Calculated properties

crystal  space group  system  theory  remark  result
Al4P2S3  -  (11-20) film, about 8 Å thick (on the ordered crystal's own axes), with Se for the outermost S  GGA-PBE  -  average nearest-neighbor distance ⟨d_NN⟩ 2.354 Å; thickness excluding van der Waals radii 9.120 Å; nearest-neighbour distance from a substitution site to the rest of the slab 2.461 Å
InGaAlSb3  Cm  (010) surface, 19.9 Å film  GGA-PBEsol  -  average nearest-neighbor distance ⟨d_NN⟩ 2.676 Å; height difference between the highest and lowest nuclei in the film 18.33 Å; minimum atomic pair distance r_min 2.634 Å
TiNbC2(11-20) slab  R-3m, rhombohedral  7.7 Å thick  GGA-PBEsol  -  average nearest-neighbor distance ⟨d_NN⟩ 2.109 Å; height difference between the highest and lowest nuclei in the film 6.158 Å; minimum atomic pair distance r_min 2.030 Å
NiAs  -  (11-20) film, about 7 Å thick, with Mn for the outermost Ni  GGA-PBEsol  -  average nearest-neighbor distance ⟨d_NN⟩ 2.385 Å; thickness excluding van der Waals radii 5.587 Å; nearest-neighbour distance from a substitution site to the rest of the slab 2.370 Å
CuInS2(11-20) slab  P3m1, trigonal  7.9 Å thick  GGA-PBE  -  average nearest-neighbor distance ⟨d_NN⟩ 2.338 Å; height difference between the highest and lowest nuclei in the film 6.442 Å; minimum atomic pair distance r_min 2.246 Å
CaHgF2I2(11-20) slab  R-3m, rhombohedral  5.9 Å thick  GGA-PBEsol  -  average nearest-neighbor distance ⟨d_NN⟩ 2.404 Å; height difference between the highest and lowest nuclei in the film 5.336 Å; minimum atomic pair distance r_min 2.150 Å
3R-AgCrO2(10-10) slab  -  4.4 Å thick  GGA-PBE  not the ground state  average nearest-neighbor distance ⟨d_NN⟩ 1.937 Å; height difference between the highest and lowest nuclei in the film 4.072 Å; minimum atomic pair distance r_min 1.730 Å
ordered Mg0.5Cd0.5Se(11-20) slab  P3m1, trigonal  8.5 Å thick  GGA-PBEsol  -  average nearest-neighbor distance ⟨d_NN⟩ 2.548 Å; height difference between the highest and lowest nuclei in the film 6.907 Å; minimum atomic pair distance r_min 2.489 Å
ordered Hf0.25Ti0.75N(010) slab  C2/m, monoclinic  4.6 Å thick  GGA-PBEsol  -  average nearest-neighbor distance ⟨d_NN⟩ 2.051 Å; height difference between the highest and lowest nuclei in the film 3.009 Å; minimum atomic pair distance r_min 2.016 Å
B11 TiCu(100) slab  -  9.4 Å thick  GGA-PBE  -  average nearest-neighbor distance ⟨d_NN⟩ 2.573 Å; height difference between the highest and lowest nuclei in the film 7.688 Å; minimum atomic pair distance r_min 2.536 Å
LuCoTeSe  P3m1  (11-20) surface, 3.7 Å film  DFT-LDA  -  average nearest-neighbor distance ⟨d_NN⟩ 2.451 Å; height difference between the highest and lowest nuclei in the film 2.885 Å; minimum atomic pair distance r_min 2.295 Å
zinc-blende ZnS(110) slab  -  5.7 Å thick  GGA-PBEsol  -  average nearest-neighbor distance ⟨d_NN⟩ 2.268 Å; height difference between the highest and lowest nuclei in the film 4.044 Å; minimum atomic pair distance r_min 2.245 Å
MnSe(001) slab  Fm-3m, cubic  10.5 Å thick  GGA-PBEsol  not the ground state  average nearest-neighbor distance ⟨d_NN⟩ 2.578 Å; height difference between the highest and lowest nuclei in the film 8.177 Å; minimum atomic pair distance r_min 2.553 Å
Mo  -  slab model of the (110) surface, about 9 Å thick, with iron in place of the outermost molybdenum  GGA-PBE  -  average nearest-neighbor distance ⟨d_NN⟩ 2.519 Å; thickness excluding van der Waals radii 6.149 Å; nearest-neighbour distance from a substitution site to the rest of the slab 2.519 Å
MgSiP2(010) slab  Pna2_1, orthorhombic  8.1 Å thick  GGA-PBEsol  -  average nearest-neighbor distance ⟨d_NN⟩ 2.272 Å; height difference between the highest and lowest nuclei in the film 6.892 Å; minimum atomic pair distance r_min 2.122 Å
β-brass (CuZn)  Pm-3m  (110) surface, 12.4 Å film  GGA-PBEsol  -  average nearest-neighbor distance ⟨d_NN⟩ 2.511 Å; height difference between the highest and lowest nuclei in the film 10.60 Å; minimum atomic pair distance r_min 2.501 Å
zinc-blende GaN(110) slab  -  6.3 Å thick  DFT-LDA  -  average nearest-neighbor distance ⟨d_NN⟩ 1.868 Å; height difference between the highest and lowest nuclei in the film 4.773 Å; minimum atomic pair distance r_min 1.828 Å
MnP-type PdGe  Pnma  (001) surface, 9.3 Å film  GGA-PBEsol  -  average nearest-neighbor distance ⟨d_NN⟩ 2.487 Å; height difference between the highest and lowest nuclei in the film 8.291 Å; minimum atomic pair distance r_min 2.465 Å
CuO(101) slab  P4_2/mmc, tetragonal  5.0 Å thick  GGA-PBEsol  -  average nearest-neighbor distance ⟨d_NN⟩ 1.837 Å; height difference between the highest and lowest nuclei in the film 3.507 Å; minimum atomic pair distance r_min 1.814 Å
Ni2In3(0001) slab  P-3m1, trigonal  16.1 Å thick  GGA-PBE  -  average nearest-neighbor distance ⟨d_NN⟩ 2.669 Å; height difference between the highest and lowest nuclei in the film 14.56 Å; minimum atomic pair distance r_min 2.645 Å
TaC  -  (110) film, about 8 Å thick, with Nb for the outermost Ta  GGA-PBEsol  -  average nearest-neighbor distance ⟨d_NN⟩ 2.031 Å; thickness excluding van der Waals radii 6.861 Å; nearest-neighbour distance from a substitution site to the rest of the slab 2.003 Å
CrMnTe2(11-20) slab  P-3m1, trigonal  6.1 Å thick  GGA-PBEsol  -  average nearest-neighbor distance ⟨d_NN⟩ 2.662 Å; height difference between the highest and lowest nuclei in the film 4.188 Å; minimum atomic pair distance r_min 2.638 Å
HfC(0001) slab  P6_3/mmc, hexagonal  11.6 Å thick  GGA-PBE  -  average nearest-neighbor distance ⟨d_NN⟩ 2.223 Å; height difference between the highest and lowest nuclei in the film 9.129 Å; minimum atomic pair distance r_min 2.223 Å
PbGeCTe  R3m  sheet, 1 layer  rev-vdW-DF2  -  average nearest-neighbor distance ⟨d_NN⟩ 2.279 Å; thickness excluding van der Waals radii 5.685 Å; length of lattice vector a 3.311 Å